Calculated properties

- Mo(C₆H₆)₂ at Si-terminated MoSi₂(112) (tetragonal polymorph) precovered by 3.6 N(CH₃)₂ per nm², A = 1.65 nm²: rev-vdW-DF2 longest Mo-C bond length within the adsorbate 2.31 Å, C-C bond length within the adsorbate 1.42 Å